Computed values

At the transition-state theory on ωB97M-V//r2SCAN+rVV10 level, H2 adsorbed on a full inhibitor layer of HCOOH (bound by HCOOH + OH* → CHO2* + H2O; 4.5 per nm²) on a-Al2O3 (7.2 OH/nm²) (lateral cell area 1.11 nm², under 10 Pa of gas) (remark: r2SCAN+rVV10 missed its lab check on layers' densities and losses; one patch of a glass that a learned potential made; the slab has a lower form) shows a log10 of the equilibrium fractional coverage by the intact molecule, ignoring reactions (250 °C) of -7.6.
According to HSE06 hybrid DFT, migration of the Zn(Ga)–V(Ga) pair in gallium nitride (GaN) (path: the lowest for long-range travel within one plane, charge -4) (remark: the pair may not be bound; not checked against measurements) has a migration barrier of 2.27 eV.
According to DFT (PBEsol), random substitution of aluminum by zirconium in Al1 Zr1 in Cmcm, No. 63 (defect-to-lattice-site ratio 6.2:100, corresponding to 12% of the aluminum positions) has a root-mean-square displacement of the atoms from their lattice sites of 0.13 Å and a largest principal strain against the perfect crystal at equal volume (in any cell, uncertain by up to 2 points) of 2.1 %.
At the r2SCAN+rVV10 level, the band of the Si-Si stretch of SiH3 bonded to Si (mixed with the motion of the slab's own bonds; one mode per cell) at the reacting site after the step SiH4(g) → SiH3* + H* (at an adatom and the nearest rest atom (bare Si and bare Si)) on clean Si(111)-2×2 with adatoms (1.5 nm² cell) (remark: not checked against measurements; this method's intensities are noisy on Si and Ge, and weak ones by twofold or more; the product may have lower forms) shows an infrared intensity (per cell, field normal to the surface) of 0.1 km/mol.
According to r2SCAN meta-GGA, a vacancy of B next to interstitial H in h-BN in P63/mmc (at the measured lattice, charge 0, Cs symmetry, local vibrational mode: the only one, mainly a stretch of N-H) has an anharmonic fundamental wavenumber (along this mode alone) of 3073 cm-1, an anharmonic first-overtone wavenumber of 5845 cm-1, an anharmonic fundamental wavenumber (with D in place of H) of 2303 cm-1, an anharmonic H/D wavenumber ratio of 1.334 and an anharmonic change of the wavenumber (from the harmonic one) of -7.5 %.
According to scalar-relativistic CCSD(T), a pair of neutral O and Re atoms in vacuum (lowest-energy electronic solution found, vs. two non-interacting atoms) (remark: not checked against measurements) has an interaction energy (0.2 Å apart) of 9373.5 eV, an interaction energy (0.3 Å apart) of 3729.7 eV, an interaction energy (0.35 Å apart) of 2483.9 eV, an interaction energy (0.4 Å apart) of 1707.8 eV, an interaction energy (0.45 Å apart) of 1211.4 eV and an interaction energy (0.5 Å apart) of 879.5 eV.
At the r2SCAN-D4//ωB97X-D3(BJ) level, the gas-phase dissociative electron attachment e⁻ + Nb(NtBu)Br → Nb(NtBu) + Br⁻ (remark: not checked against measurements) shows a thermochemical threshold energy at 0 K of 0.80 eV.
At the r2SCAN meta-GGA level, B trapped at a vacancy of Ta in TaC in Fm-3m (B next to 3 C) (remark: not checked against measurements) shows a binding energy of interstitial B to the vacancy (positive if they attract, without zero-point energy) of 3.18 eV and a binding energy of interstitial B to the vacancy (positive if they attract, with zero-point energy) of 3.20 eV.
At the r2SCAN+rVV10 level, a freestanding Hf0.5Zr0.5O2 membrane with (-101) faces and 8 cation layers, derived from the monoclinic P21/c polymorph (alternating Hf/Zr layers, NH substituted for O at 3 site(s) per 35 Å² cell on each side) (remark: not checked against measurements) shows a mean bond length of NH bound to 3 cations (at the surface) of 2.21 Å, a mean Bader charge of NH bound to 3 cations (at the surface) of -1.21 e, a mean bond length of NH2 bound to 2 cations (at the surface) of 2.31 Å, a mean Bader charge of NH2 bound to 2 cations (at the surface) of -0.64 e, a mean bond length of O bound to 3 cations (at the surface) of 2.09 Å and a mean Bader charge of O bound to 3 cations (at the surface) of -1.32 e.
At the rev-vdW-DF2//r2SCAN+rVV10 level, SiF4 on fluorinated monoclinic ZrO2(-111) with 18.0 F/nm² (non-dissociative adsorption, θ = 0.75 nm⁻²) (remark: not checked against measurements; the surface is metastable, as it has a lower form) shows an adsorption energy (negative if bound) of -0.27 eV.
At the DD-PBE0 level, a single F-for-O substitution in amorphous-phase In2O3 (at the position of a host O atom formerly bound to In (2.09 Å), In (2.10 Å) and In (2.17 Å)) (remark: a learned potential made the glass; not checked against measurements; one site in one model) shows a transition level below conduction band (+1/-1) of -0.97 eV.
According to HSE06 hybrid DFT, wurtzite AlN with a Sc cation site fraction of 16.7% and every dopant column along c fully occupied (fully relaxed Al40Sc8N48 supercell) (remark: this method missed its lab check) has a calculated band gap (counting any defect levels) of 4.91 eV.
At the r2SCAN-D4//ωB97X-D3(BJ) level, the reactant complex of the gas-phase ligand exchange CoCp2 + AlH3 → CoHCp + AlH2Cp (doublet) (remark: not checked against measurements) shows an enthalpy at 298 K relative to the separated reactants of -23.4 kJ/mol.
At the transition-state theory on optB88-vdW//r2SCAN+rVV10 level, the reaction [CHO2]* + Ru(EtCp)2 → EtCp* + [CHO2]Ru(EtCp)* (Ru(EtCp)2 = bis(ethylcyclopentadienyl)ruthenium) at a full inhibitor layer of HCOOH (bound by HCOOH → CHO2* + ½ H2; 7.6 per nm²) on bare (0001) face of ruthenium (lateral cell area 1.57 nm², under 10 Pa of gas) (remark: not checked against measurements; from a constrained structure, not a true saddle; its electronic state is in doubt; with estimated vibrations) shows a log10 of the rate constant of the reaction from the adsorbed state in s⁻¹ (250 °C) of -33.1.
According to PBEsol + Landauer transport, F-decorated Σ11 (113)[1-10] STGB of FCC Ir (Ir-site substitution, solute areal density 1.17 nm⁻²) (remark: the same calculation in r2SCAN missed its lab check on pure metals' clean boundaries) has a specific resistance added to the clean boundary's of 0.078 fΩ m², a specific resistance of 0.359 fΩ m², a mean electron reflection probability of 42.4 % and a Landauer conductance per area of 1.181 ×10¹⁵ S/m².
According to PBE0-D3(BJ)//ωB97X-D3(BJ), the gas-phase dissociative electron attachment e⁻ + Hdmamp → CH2NMe2 + (CH3)2COH⁻ (parent molecule: 1-dimethylamino-2-methyl-2-propanol) (remark: not checked against measurements) has a thermochemical threshold energy at 0 K of 3.22 eV.